Calculated properties

compound; case; theory; remark; length of the new Sn-O bond in the product [Å]
hydroxylated rutile SnO₂(110) (4.7 terminal OH nm⁻², 4.7 bridging OH nm⁻²); reaction OH* + AcOH → OAc* + H2O (surface group's replacement), surface cell area 1.29 nm²; r2SCAN+rVV10; sensitive to the slab's thickness; 2.06